Computed values

Within r2SCAN+rVV10, the reaction GeH2(g) + Cl* → GeH2Cl* (insertion in a surface bond) at a surface Ge atom next to Si on chlorine-passivated silicon (001) surface with 2×1 periodicity (2.36 nm² cell) (remark: not checked against measurements; a barrierless path may exist) is found to have an E_a (relative to the adsorbed state) of 0.07 eV, an energy of the transition state above the separated reactants of -0.53 eV, an activation energy for the back reaction of 1.71 eV and an E_a,overall (largest energy increase from any state to a later one) of 0.07 eV.
Within ωB97M-V//r2SCAN+rVV10, the reaction O-H* + HfCp2Me2 → O-Hf(C5H5)2Me* + CH4 (first ligand exchange) on α-cristobalite SiO2(101) with 4.9 single silanols per nm² (1.63 nm² cell) (remark: r2SCAN+rVV10 missed its lab check on barriers) is found to have an E_a (relative to the adsorbed state) of 0.45 eV, an energy of the transition state above the separated reactants of -0.34 eV, a reverse barrier from the adsorbed products of 2.43 eV and an effective energy barrier including the desorption step (largest climb from any state to any later state) of 0.45 eV.